r2SCAN gives titanium vanadium boride (TiV$_3$B$_4$) [Pmm2] an EFG tensor eigenvalue V$_{zz}$ for Ti of 0.61 ×10²¹ V/m², a η of the EFG at Ti of 0.59, a modulus of the titanium nuclear quadrupole coupling e²Qq/h of 3.65 MHz and a maximum titanium nuclear quadrupole resonance (NQR) frequency of 0.753 MHz.

r2SCAN gives TiVS3 [P21/m] an EFG tensor eigenvalue V$_{zz}$ for Ti of -2.77 ×10²¹ V/m², a η of the EFG at Ti of 0.12, a modulus of the titanium nuclear quadrupole coupling e²Qq/h of 16.6 MHz, a maximum titanium nuclear quadrupole resonance (NQR) frequency of 3.54 MHz, an EFG tensor eigenvalue V$_{zz}$ for V of 2.61 ×10²¹ V/m² and a η of the EFG at V of 0.79.